{"compound": "orthorhombic Ga2Ca5As6", "space_group": "No. 55", "system": "(100)-plane biaxial strain: +2.4%", "method": "PBE0", "calculated band gap [eV]": 1.45}